First-principles data

- (331)-oriented cubic Laves phase YNi₂ surface, nonmagnetic calculation: r2SCAN meta-GGA E_surf 1.61 J/m²
- (101)-oriented HfMoGe surface [No. 62]: DFT (PBEsol) E_surf 2.33 J/m²
- (10-12)-oriented Hf₃C₂N surface [No. 164]: r²SCAN+rVV10 E_surf 2.09 J/m²
- (100)-oriented LiNi₃O₄ surface [No. 12]: r²SCAN+U+rVV10 E_surf 2.29 J/m²
- Cu2GeSeS2 [Cmc21], (110) surface: r2SCAN meta-GGA E_surf 0.41 J/m²
- (10-13)-oriented wurtzite indium monophosphide surface: r²SCAN+rVV10 E_surf 0.93 J/m²; vs observed: InP (F-43m): surface energy 0.86 J/m² ((110) face, fracture surface energy)
- (100)-oriented Ca₃ZnAl₄O₁₀ surface [No. 29]: r2SCAN meta-GGA E_surf 1.50 J/m²
- (210)-oriented CsCl-type SmRh surface: r2SCAN meta-GGA E_surf 1.36 J/m²
- (10-11)-oriented Zr₂InC MAX phase surface: r²SCAN+rVV10 E_surf 2.12 J/m²
- (001)-oriented Ti₂Pd₂Pt surface [No. 63]: r²SCAN+rVV10 E_surf 1.97 J/m²
- (101)-oriented HfZn₂Al surface [No. 123]: r2SCAN meta-GGA E_surf 1.98 J/m²
- (311)-oriented spinel HgAl₂S₄ surface, another cut of the same face: r2SCAN meta-GGA E_surf 0.59 J/m²